Calculated properties

[MS2] ZnBeGe2N4 in I-4: volume = 10.2 Å^3/atom
[HSE06, as a correction to r²SCAN] HfLaO6Sb in P312, No. 149, (0001)-oriented surface, atoms: as cut, against: SiC: IP_HSE06 = 3.30 eV, HSE06 electron affinity = -1.96 eV
[vdW-DF-cx] Bi2Ge2Se5 in P-3m1, No. 164: ΔE_f = -0.32 eV/atom
[r²SCAN+rVV10] BeZnSn2As4 (beryllium zinc tin arsenide) in I-4, No. 82: density ρ = 5.42 g/cm3, energy relative to the most stable decomposition products = 5 meV/atom, cohesive energy = 3.34 eV/atom
[HSE06 with spin-orbit coupling where it matters, averaged at 300 K, over all directions] beta-beryllium oxide: HSE06 mean hole effective mass m_h* = 1.53 mₑ
[r²SCAN+rVV10] Li-Sr-Cd compound Li5Sr3Cd2 in P4/mbm, No. 127: density ρ = 2.91 g/cm3, energy relative to the most stable decomposition products = 13 meV/atom, cohesive energy = 1.78 eV/atom, Fermi-level density of states = 0.68 per eV per atom
[HSEsol] AgInSSe in I212121, No. 24: volume = 25.4 Å^3/atom
[HSE06] Nd2Ti2O7 (neodymium dititanate) in Fd-3m, No. 227 (remark: 4f levels left out): calculated energy gap = 4.47 eV
[rev-vdW-DF2] ScIn2S4 (scandium indium sulfide) in R-3m, No. 166: magnetization M = 0.00 μB/atom
[r²SCAN] NiPt4 in I4/m: magnetization M = 0.50 μB/atom
[r²SCAN] In3S2Se2 in C2/m, No. 12: volume = 24.0 Å^3/atom
[r²SCAN+rVV10] Ba2HSb in P4/nmm, No. 129: magnetization M = 0.00 μB/atom
[r²SCAN+rVV10] As3Ga4Se in I-42m, No. 121: elongation of the crystal's equilibrium form = 1.14, flatness of the equilibrium crystal shape = 1, proportion of the equilibrium particle surface occupied by the dominant facet type = 38 %, weighted surface energy γ̄ (Wulff shape) = 0.43 J/m2, energy of formation for a particle 5 nanometres in size = -0.261 eV/atom, Wadell sphericity of the Wulff polyhedron = 0.94
[r²SCAN+rVV10] Ag24RuP7Te32 in P1: maximum atomic magnetic moment μ_max = 1.30 Bohr magnetons, μ_0M = 0.02 T
[r²SCAN] MoMn3B4 (molybdenum manganese boride) in Pm, No. 6: modulus of elasticity in shear = 183 GPa, Young's modulus = 438 GPa
[r²SCAN] CN7Ti8 in Fm-3m, No. 225, (111)-oriented surface: adsorption energy of intact NH3 (r²SCAN) = -1.45 eV